DFT results

crystal & space group & case & theory & remark & result \\
\hline
Y2Pt4InAl & P-3m1 & (10-10) surface, 7.7 Å film & r2SCAN+SOC & - & workfunction 3.86 eV \\
P1 Pb3 Zr5 & P6₃/mcm, No. 193 & Se_{P} center, 1 of 4 replaced & r²SCAN & - & energy of substitution 0.38 eV \\
Co1 Cu1 S2 & P2₁/m, No. 11 & - & LDA & - & heat of formation -0.45 eV/atom \\
Pt3 V1 & - & (001) surface slab, approximately 9 Å in thickness, {0001}-oriented in the parent hexagonal frame, palladium in place of the outermost platinum & PBEsol & - & theoretical E_gap 0.00 eV \\
purple plague (AuAl₂) & - & Cd_{Au} center, 1 of 8 replaced & r2SCAN+D3(BJ) & doubtful: it includes the strain energy of another functional's geometry & energy of substitution 2.18 eV \\
Ag1 Au1 & P3̄m1, No. 164 & (101̄1)-oriented surface, 9.6 Å thin film & r²SCAN & - & surface energy per unit area 0.98 J/m2 \\
Hf1 Ir2 Sc2 & P3̄m1, No. 164 & - & r²SCAN & - & heat of formation -0.96 eV/atom \\
As1 Au1 N2 V4 & P6̄m2, No. 187 & (112̄0)-oriented surface, 4.5 Å thin film & r²SCAN & - & density of electronic states g(E) within roughly 0.2 eV on either side of the Fermi level 0.834 states/eV per atom \\